First-principles data

SiO2(101) (α-cristobalite, single SiOH: 4.9 nm⁻²), Y atom (in C10H10O3Y; bonded to 8 C, and to 2 O of the surface) of the adsorbed product of the step O-Y(C5H5)2* + O3 → O-Y(C5H5)(C5H5O3)* (earlier: YCp3 binds at O-H and loses Cp as CpH), coverage 0.61 × 10¹⁴ cm⁻² | r²SCAN ΔSCF on r²SCAN+rVV10 geometries (remark: not checked against measurements; the product may have lower forms; less sure for a transition metal in a compound) | core-level Y 3d5/2 binding-energy shift (relative to Y bonded to 15 C in gaseous YCp3): -0.17 eV | initial-state part of the Y 3d5/2 shift (relative to Y bonded to 15 C in gaseous YCp3): 0.15 eV | final-state (screening) part of the Y 3d5/2 shift (relative to Y bonded to 15 C in gaseous YCp3): -0.32 eV
clean Y2O3(111) (bixbyite, space group Ia-3), surface Y atom (bonded to 5 O, and to Br of the adsorbate; 0.9 Å below the adsorbate-free surface's top heavy atom; one of 3 alike) beside reacted HBr (split into Br (on Y) and H (on O)), coverage 0.52 × 10¹⁴ cm⁻² | r²SCAN ΔSCF on r²SCAN+rVV10 geometries (remark: its lab check passed, but had no case like this; other products may be lower; less sure for a transition metal in a compound) | Y 3d5/2 CLS relative to the substrate component: 0.29 eV | Y 3d5/2 initial-state shift vs. the substrate line: 0.22 eV | Y 3d5/2 XPS shift due to final-state effects, measured from the substrate's own peak: 0.07 eV